Computed values

At the the study of adsorption in HSE06 (starting from r²SCAN's structures) level, a (10-11)-oriented Bi6Au11ReSb12Te6 surface (P-3, No. 147) shows an E_ads of COOH (HSE06) of -0.69 eV, a HSE06 adsorption energy difference (COOH minus HCOO) of 0.31 eV and an E_ads of HCOO (HSE06) of -1.00 eV.
According to the study of adsorption in HSE06 (starting from r²SCAN's structures), a (10-11)-oriented Bi3Au5ReSb9 surface (P-3, No. 147) has an E_ads of COOH (HSE06) of -0.77 eV, an E_ads of HCOO (HSE06) of -0.97 eV and a HSE06 adsorption energy difference (COOH minus HCOO) of 0.20 eV.